wurtzite AlN, Zn incorporated on the Al sublattice complexed with Ti incorporated on the Al sublattice, charge +1, spin 1/2, about Cs symmetry, nucleus: N with 4 Al at 1.89 to 1.90 Å, 2.93 Å from the atom with the most spin, mean of 2 alike | r2SCAN on HSE06 geometries (remark: in a test radical the isotropic part was over 25% off the all-electron value) | ¹⁴N isotropic hyperfine coupling constant 3.33 MHz | nitrogen-14 anisotropic hyperfine parameter (A∥ − a)/2 2.64 MHz
wurtzite GaN, S incorporated on the N sublattice complexed with Fe incorporated on the Ga sublattice, charge +1, spin 5/2, about C3v symmetry, nucleus: N with 4 Ga at 1.96 to 1.98 Å, 2.79 Å from the atom with the most spin | PBEsol on HSE06 geometries | ¹⁴N isotropic hyperfine coupling constant 2.05 MHz | nitrogen-14 anisotropic hyperfine parameter (A∥ − a)/2 0.41 MHz | ¹⁴N nuclear quadrupole coupling constant 0.13 MHz | Voronoi atomic spin population ρ 0.033 electrons